Within DFT-r2SCAN, a (10-14) slab of Ca1 N2 Nb1 [#166] (remark: on (10−14), with the saddle 0.16 eV below the gas) is found to have an Ea(NH3(g) dissociative adsorption, r2SCAN) of 0.00 eV.
A (0001) slab of Hg1 S2 Tb4 [#166] was studied in DFT-r2SCAN (remark: on (0001), with the saddle 0.33 eV below the gas), where its Ea(NH3(g) dissociative adsorption, r2SCAN) equals 0.00 eV.
A (0001) slab of O1 Zr3 [#182] was studied in DFT-r2SCAN (remark: on the Zr side of (0001), with the saddle 0.66 eV below the gas), where its Ea(NH3(g) dissociative adsorption, r2SCAN) equals 0.00 eV.
Within DFT-r2SCAN, a (010) slab of Bi2 Si1 Th3 [#70] (remark: on (010), with the saddle 0.10 eV below the gas) is found to have an Ea(NH3(g) dissociative adsorption, r2SCAN) of 0.00 eV.